La2PdGa3 (space group Fmmm, orthorhombic) by DFT-r2SCAN => unscreened Drude plasma frequency ħω_p 2.91 eV, unscreened plasma energy (minimum over polarisation directions) 2.72 eV, lowest plasmon energy ħω_pl 12.66 eV, solar absorptance αs (opaque) 47 %, visible light transmission (VLT) through a 10 nm film 35 %, hyperbolic window width 0.00 eV
LaCuZnIn (space group F-43m, cubic) by DFT-r2SCAN => unscreened Drude plasma frequency ħω_p 5.60 eV, lowest plasmon energy ħω_pl 12.73 eV, −ε1/ε2 at 633 nm 0.61, solar absorptance αs (opaque) 38 %, visible light transmission (VLT) through a 10 nm film 29 %, interband ε2 averaged over 800–2500 nm 22
LaY5Au4 (space group P4/mmm) by DFT-r2SCAN => unscreened Drude plasma frequency ħω_p 4.06 eV, unscreened plasma energy (minimum over polarisation directions) 2.90 eV, lowest plasmon energy ħω_pl 11.14 eV, −ε1/ε2 at 633 nm 0.63, solar absorptance αs (opaque) 37 %, visible light transmission (VLT) through a 10 nm film 42 %
Sr2Ag4ZnIn3 (space group P-4m2) by DFT-r2SCAN => unscreened Drude plasma frequency ħω_p 5.23 eV, unscreened plasma energy (minimum over polarisation directions) 4.37 eV, lowest plasmon energy ħω_pl 9.49 eV, −ε1/ε2 at 633 nm 1.4, solar absorptance αs (opaque) 25 %, visible light transmission (VLT) through a 10 nm film 39 %
ScZr5N6 (space group C2/m) by DFT-r2SCAN => unscreened Drude plasma frequency ħω_p 6.59 eV, unscreened plasma energy (minimum over polarisation directions) 5.99 eV, lowest plasmon energy ħω_pl 2.97 eV, width Δ(ħω) of the transparency band above the plasmon 0.23 eV, −ε1/ε2 at 633 nm 8.5, solar absorptance αs (opaque) 14 %
Pt2AgAu (space group P4mm, tetragonal) by DFT-r2SCAN => unscreened Drude plasma frequency ħω_p 6.03 eV, unscreened plasma energy (minimum over polarisation directions) 4.55 eV, lowest plasmon energy ħω_pl 23.87 eV, −ε1/ε2 at 633 nm 0.59, solar absorptance αs (opaque) 30 %, visible light transmission (VLT) through a 10 nm film 24 %
Y4PtSe3 (space group Cmmm) by DFT-r2SCAN => unscreened Drude plasma frequency ħω_p 2.72 eV, unscreened plasma energy (minimum over polarisation directions) 2.47 eV, lowest plasmon energy ħω_pl 15.61 eV, solar absorptance αs (opaque) 58 %, visible light transmission (VLT) through a 10 nm film 56 %, hyperbolic window width 0.00 eV
Ba2InBiP (space group P2_1/m, monoclinic) by r²SCAN+rVV10 => unscreened Drude plasma frequency ħω_p 1.99 eV, unscreened plasma energy (minimum over polarisation directions) 0.60 eV, lowest plasmon energy ħω_pl 10.43 eV, solar absorptance αs (opaque) 66 %, visible light transmission (VLT) through a 10 nm film 45 %, hyperbolic window width 0.19 eV
Sc6Ir5Sn (space group Immm) by DFT-r2SCAN => unscreened Drude plasma frequency ħω_p 3.56 eV, unscreened plasma energy (minimum over polarisation directions) 3.21 eV, lowest plasmon energy ħω_pl 13.43 eV, −ε1/ε2 at 633 nm 0.57, solar absorptance αs (opaque) 40 %, visible light transmission (VLT) through a 10 nm film 46 %
IrCuGa3 (space group C2/m, monoclinic) by DFT-r2SCAN => unscreened Drude plasma frequency ħω_p 4.45 eV, unscreened plasma energy (minimum over polarisation directions) 3.60 eV, lowest plasmon energy ħω_pl 15.27 eV, solar absorptance αs (opaque) 46 %, visible light transmission (VLT) through a 10 nm film 26 %, hyperbolic window width 0.00 eV
BaZn2GaP (space group I4mm, tetragonal) by DFT-r2SCAN => unscreened Drude plasma frequency ħω_p 3.18 eV, unscreened plasma energy (minimum over polarisation directions) 2.43 eV, lowest plasmon energy ħω_pl 12.55 eV, solar absorptance αs (opaque) 51 %, visible light transmission (VLT) through a 10 nm film 21 %, hyperbolic window width 0.00 eV
CaMg4Zn2 (space group P4_2/mnm, tetragonal) by DFT-r2SCAN => unscreened Drude plasma frequency ħω_p 4.91 eV, unscreened plasma energy (minimum over polarisation directions) 4.60 eV, lowest plasmon energy ħω_pl 11.04 eV, −ε1/ε2 at 633 nm 1.5, solar absorptance αs (opaque) 21 %, visible light transmission (VLT) through a 10 nm film 26 %
Ba4Pt3Au (space group Pmm2, orthorhombic) by DFT-r2SCAN => unscreened Drude plasma frequency ħω_p 2.97 eV, unscreened plasma energy (minimum over polarisation directions) 2.37 eV, lowest plasmon energy ħω_pl 8.48 eV, solar absorptance αs (opaque) 58 %, visible light transmission (VLT) through a 10 nm film 31 %, hyperbolic window width 0.00 eV
YNiRhIn (space group F-43m, cubic) by DFT-r2SCAN => unscreened Drude plasma frequency ħω_p 5.01 eV, lowest plasmon energy ħω_pl 13.03 eV, −ε1/ε2 at 633 nm 0.10, solar absorptance αs (opaque) 41 %, visible light transmission (VLT) through a 10 nm film 32 %, interband ε2 averaged over 800–2500 nm 28
Y2NiSe (space group Cmcm, orthorhombic) by DFT-r2SCAN => unscreened Drude plasma frequency ħω_p 2.79 eV, unscreened plasma energy (minimum over polarisation directions) 1.80 eV, lowest plasmon energy ħω_pl 12.69 eV, −ε1/ε2 at 633 nm 0.15, solar absorptance αs (opaque) 49 %, visible light transmission (VLT) through a 10 nm film 43 %
YSc2Zr2 (space group P4/mbm, tetragonal) by DFT-r2SCAN => unscreened Drude plasma frequency ħω_p 2.74 eV, unscreened plasma energy (minimum over polarisation directions) 2.46 eV, lowest plasmon energy ħω_pl 8.35 eV, −ε1/ε2 at 633 nm 0.04, solar absorptance αs (opaque) 42 %, visible light transmission (VLT) through a 10 nm film 19 %
Na6AgCl8 (space group Fm-3m) by DFT-r2SCAN => unscreened Drude plasma frequency ħω_p 0.66 eV, lowest plasmon energy ħω_pl 0.53 eV, width Δ(ħω) of the transparency band above the plasmon 0.80 eV, solar absorptance αs (opaque) 92 %, visible light transmission (VLT) through a 10 nm film 88 %, interband ε2 averaged over 800–2500 nm 0.40
Ca5PdPt4 (space group P4/mmm, tetragonal) by DFT-r2SCAN => unscreened Drude plasma frequency ħω_p 3.61 eV, unscreened plasma energy (minimum over polarisation directions) 3.39 eV, lowest plasmon energy ħω_pl 10.37 eV, −ε1/ε2 at 633 nm 1.2, solar absorptance αs (opaque) 32 %, visible light transmission (VLT) through a 10 nm film 37 %
Tb5NiPb3 (space group P6_3/mcm, hexagonal) by DFT-r2SCAN => unscreened Drude plasma frequency ħω_p 2.13 eV, unscreened plasma energy (minimum over polarisation directions) 1.64 eV, lowest plasmon energy ħω_pl 13.42 eV, solar absorptance αs (opaque) 49 %, visible light transmission (VLT) through a 10 nm film 29 %, hyperbolic window width 0.00 eV
LaYPdAg (space group Amm2) by DFT-r2SCAN => unscreened Drude plasma frequency ħω_p 3.82 eV, unscreened plasma energy (minimum over polarisation directions) 3.16 eV, lowest plasmon energy ħω_pl 6.85 eV, −ε1/ε2 at 633 nm 0.10, solar absorptance αs (opaque) 42 %, visible light transmission (VLT) through a 10 nm film 36 %
Mg6PdCu (space group I4/mmm, tetragonal) by DFT-r2SCAN => unscreened Drude plasma frequency ħω_p 6.95 eV, unscreened plasma energy (minimum over polarisation directions) 6.47 eV, lowest plasmon energy ħω_pl 11.54 eV, −ε1/ε2 at 633 nm 1.2, solar absorptance αs (opaque) 20 %, visible light transmission (VLT) through a 10 nm film 21 %
YHgTl (space group P-3m1) by DFT-r2SCAN => unscreened Drude plasma frequency ħω_p 2.03 eV, unscreened plasma energy (minimum over polarisation directions) 1.80 eV, lowest plasmon energy ħω_pl 11.43 eV, solar absorptance αs (opaque) 42 %, visible light transmission (VLT) through a 10 nm film 17 %, hyperbolic window width 0.00 eV
Sr10Bi4O3 (space group I4/mmm, tetragonal) by r²SCAN+rVV10 => unscreened Drude plasma frequency ħω_p 2.22 eV, unscreened plasma energy (minimum over polarisation directions) 0.96 eV, lowest plasmon energy ħω_pl 1.46 eV, width Δ(ħω) of the transparency band above the plasmon 0.00 eV, solar absorptance αs (opaque) 68 %, visible light transmission (VLT) through a 10 nm film 75 %
Pd3AuBi8 (space group R-3, rhombohedral) by r²SCAN+rVV10 => unscreened Drude plasma frequency ħω_p 3.98 eV, lowest plasmon energy ħω_pl 14.17 eV, −ε1/ε2 at 633 nm 0.37, solar absorptance αs (opaque) 30 %, visible light transmission (VLT) through a 10 nm film 15 %, hyperbolic window width 0.00 eV